Formula & Symmetry & Theory & ΔE(VB1–VB2) [eV] \\
\hline
hexagonal ordered K$_{2.5}$Li$_{0.5}$As & P6$_{3}$/mmc & r²SCAN+rVV10 & 0.00 \\
orthorhombic Cs$_{2}$LiLuBi$_{2}$ & Ibam & r²SCAN+rVV10 & 0.50 \\
monoclinic Tl$_{3}$LaY$_{2}$S$_{6}$ & C2/m & r²SCAN+rVV10 & 1.05 \\
cubic NaBa$_{4}$Sb$_{3}$O$_{12}$ & Im$\bar{3}$m & DFT-r2SCAN & 0.00 \\
K2Li2SnTe4 & Fmm2 & r²SCAN+rVV10 & 0.10 \\
RbAgBaBr4 & P21/m & r²SCAN+rVV10 & 0.01 \\
rhombohedral Mg$_{3}$Al$_{2}$Se$_{6}$ & R3 & r²SCAN+rVV10 & 0.33 \\
rhombohedral NaGeBr$_{3}$ & R3c & r²SCAN+rVV10 & 1.64 \\
monoclinic C$_{11}$H$_{10}$CrO$_{3}$ & P2$_{1}$/m & r²SCAN+rVV10 & 0.00 \\
tetragonal NaZnPSe$_{4}$ & I$\bar{4}$ & r²SCAN+rVV10 & 0.17 \\
K3Tb2DySe6 & C2/m & r²SCAN+rVV10 & 0.00 \\
C3H7N3O4S & P21/c & r²SCAN+rVV10 & 0.00 \\
KErP2S7 & P21/c & DFT-r2SCAN & 0.00 \\
cubic LiAg$_{2}$AlF$_{6}$ & Fm$\bar{3}$m & DFT-r2SCAN & 0.00 \\
monoclinic NaLa$_{2}$TaO$_{6}$ & P2$_{1}$/c & DFT-r2SCAN & 0.00 \\
Sr3Ga2(SeO3)6 & R-3c & DFT-r2SCAN & 0.00 \\